First-principles data

r²SCAN + T-matrix and Boltzmann transport run on ZnInGaO4 [R3m], F on O's site, ordered model, (1 Ga + 3 Zn)-coordinated O site, charge +1, no free-carrier scattering, averaged over directions (remark: this method missed its lab check on dopants that give free carriers; the defect's scattering is probably a little low; the real, disordered material conducts heat much less well) finished: threshold defect concentration (lowering the lattice thermal conductivity at 300 K by 10%) = 6.8e+19 cm⁻³